First-principles data

NaCl (space group Fm-3m) (tensile loading in the [100] direction, uniaxial stress state) was studied in r²SCAN (remark: past the first instability in r2SCAN), where its bond distance r_Na–Cl (bond with the largest elongation, ε_tensile = 10.6%) equals 3.096 Å, its bond distance r_Na–Cl (bond with the largest elongation, ε_tensile = 11.2%) equals 3.113 Å, its bond distance r_Na–Cl (bond with the largest elongation, ε_tensile = 11.9%) equals 3.131 Å, its bond distance r_Na–Cl (bond with the largest elongation, ε_tensile = 12.5%) equals 3.148 Å, its bond distance r_Na–Cl (bond with the largest elongation, ε_tensile = 13.1%) equals 3.166 Å and its bond distance r_Na–Cl (bond with the largest elongation, ε_tensile = 13.8%) equals 3.183 Å.